{"formula": "Sr3In2O6", "sg": "I4/mmm", "case": "-1.5% biaxial strain in the (001) plane", "xc": "HSE", "calculated smallest direct gap [eV]": 3.381}
{"formula": "argyrodite Li₆PO₅Cl", "xc": "rSCAN", "energy of formation [eV per atom]": -2.41}
{"formula": "rhombohedral Rb₃SbSeTe₃", "sg": "No. 160", "xc": "PET-OMat-S (machine-learned potential)", "bulk modulus [GPa]": 9}
{"formula": "trigonal Fe₂Al₂Si", "sg": "No. 164", "xc": "GGA-PBEsol", "remark": "without LO-TO splitting", "top optical phonon [cm⁻¹]": 406}
{"formula": "Na2MgCl2Br2", "sg": "Cmmm", "xc": "vdW-DF2", "energy of formation [eV per atom]": -2.00}
{"formula": "Hf2CN4", "sg": "P-3m1", "xc": "SCAN+rVV10", "hole mass (harmonic mean over directions) [m_e]": 1.329}
{"formula": "Ca3CdZn2N2As2", "sg": "Pm", "xc": "GGA-PBEsol", "volume [Å³ per atom]": 18.1}
{"formula": "tetragonal Mg₂SnTe₄", "sg": "No. 121", "xc": "HSE", "calculated smallest direct gap [eV]": 2.121, "shear modulus (Hill average) [GPa]": 10.34, "Young's modulus (Hill average) [GPa]": 26.50, "elastic constant C11 [GPa]": 28.19, "elastic constant C12 [GPa]": 11.41, "elastic constant C13 [GPa]": 18.86}
{"formula": "monoclinic K₂Se₅", "sg": "No. 12", "xc": "WC", "calculated band gap [eV]": 0.26}
{"formula": "PbH3BrClF", "sg": "Pnma", "xc": "r²SCAN+D3(BJ)", "energy of formation [eV per atom]": -0.23}
{"formula": "orthorhombic MnB₄", "sg": "No. 58", "case": "uniaxial strain ε = -1.5% along [001]", "xc": "v2-sregTM", "calculated band gap [eV]": 0.00}
{"formula": "tetragonal Co₃AgAl₄", "sg": "No. 123", "case": "at p = 3 GPa", "xc": "HLE17", "calculated band gap [eV]": 0.00}
{"formula": "trigonal ordered Ta₂V₃Ge₀.₅Si₀.₅", "sg": "No. 164", "case": "-1% biaxial strain parallel to (0001)", "xc": "SCAN", "density of states within about 0.4 eV of the Fermi level [states/eV per atom]": 0.975}
{"formula": "orthorhombic NbPtSi", "sg": "No. 74", "xc": "GGA-PBEsol", "energy of formation [eV per atom]": -0.70}
{"formula": "orthorhombic Ti₃Ga₅", "sg": "No. 47", "xc": "GGA-PBEsol", "volume [Å³ per atom]": 15.3}
{"formula": "cubic ScIr₂Cd", "sg": "No. 225", "case": "using the ScIr₂In cell parameters", "xc": "SCAN", "density of states within about 0.2 eV of the Fermi level [states/eV per atom]": 0.490, "mean Fermi velocity [10⁵ m/s]": 6.506}